Simulation summary

HgAuCu4Sb2S8 (Amm2) by HSE (remark: doubtful: it includes the strain energy of another functional's geometry) -> E_mix (ref. AuCu₂SbS₄ and HgCu₂SbS₄, both I-42m) 12.73 meV per atom